Computed values

formula; space group; case; theory; result
VNiGe(001) slab; Pnma; film thickness 14.0 Å; DFT (r2SCAN); "mean nearest-neighbour distance 2.382 Å; slab thickness between the outermost nuclei 13.08 Å; shortest interatomic distance d_min 2.281 Å"
HfTi2O6; P1; point defect V(O) (q = 0) (site 3 of 6), 36-atom supercell; DFT (r2SCAN); maximum local spin moment 0.498 μ_B
CmPt2; Fd-3m; -; PBEsol+SOC; "density of electronic states g(E) within roughly 0.4 eV on either side of the Fermi level 0.620 states/eV per atom; maximum local spin moment 6.397 μ_B; maximum on-site orbital magnetic moment (absolute value) 0.135 μ_B"
KNaSmTaO5; P4/nmm; point defect Cd(Na), substitution level 1/4; DFT (PBEsol); "a-axis lattice constant 5.698 Å; c lattice constant 8.179 Å; mean distance between the dopant and its 5 nearest neighbours 2.211 Å; change in cell volume per atom 0.742 %"
Fe5Pt2Pd2Ni(110) slab; P4mm; film thickness 5.6 Å; HSE12; calculated energy gap 0.0 eV
SrScPt2In; I-4m2; -; EV93; density of electronic states g(E) within roughly 0.4 eV on either side of the Fermi level 0.648 states/eV per atom
CaGa2Sn; Pnma; -; hybrid DFT (HSE06); density of electronic states g(E) within roughly 0.4 eV on either side of the Fermi level 0.196 states/eV per atom
Cu2SiS3; Cmc21; (100) surface, 10.8 Å film; hybrid DFT (HSE06); ionization energy 6.0 eV
Nb2Cr3Al; R-3m; point defect Cd(Al), substitution level 1/4; r2SCAN+rVV10; density of electronic states g(E) within roughly 0.4 eV on either side of the Fermi level 0.633 states/eV per atom
Pd3Au2AgSn6(100) slab; C2/m; film thickness 13.2 Å; DFT (r2SCAN); electron work function 4.4 eV
LaCuO3; R-3c; point defect F(O), substitution level 1/24; SevenNet-0 (machine-learned potential); substitutional energy -1.7 eV
Sc6IrAg5(010) slab; Cmmm; film thickness 21.4 Å; MVS; electron work function 3.8 eV